First-principles data

orthorhombic Nb$_{3}$TaO$_{8}$ [No. 65], -1% isotropic strain within the (001) plane by GGA-PBEsol (remark: doubtful) -> strain energy 2.712 meV per atom